Computed values

Task: estimate the r²SCAN result for interstitial hydrogen near the GeO2/Ge(111) heterointerface (1.2 Å into the amorphous GeO2 from interface 1, bonded to 1 O at charge +1, bonded to 1 O at charge -1) (remark: one site in one model; one charge is only metastable; the H stays a proton, with its electrons on the stack's own atoms; the same calculation in HSE06 missed its lab check).
Answer: E_t − E_v (+1/0), Ge 0.41 eV and E_t − E_v (+1/-1), Ge 0.31 eV